Computed values

FeIr5 in Cmmm, +2.4% uniaxial strain along [100] by PBEsol -> density of states within about 0.4 eV of the Fermi energy 1.078 states/eV per atom, frequency of the highest optical mode at Γ in the computed cell 220.8 cm⁻¹, highest spin moment of any atom 2.228 μB, strain energy E_s 9.492 meV/atom, uniaxial stress (tension positive) 9.304 GPa
Hf5TiS6 in P-62m, +1% biaxial strain in the (0001) plane by HSE06 -> density of states within about 0.4 eV of the Fermi energy 0.086 states/eV per atom, strain energy E_s 3.010 meV/atom, average in-plane normal stress (+ tensile, − compressive) 2.851 GPa
Ca2Ir2GaSi in P4mm by LDA -> density of states within about 0.4 eV of the Fermi energy 0.433 states/eV per atom
Sr2Ir2AlSi in P4mm by HSE06 -> density of states within about 0.4 eV of the Fermi energy 0.411 states/eV per atom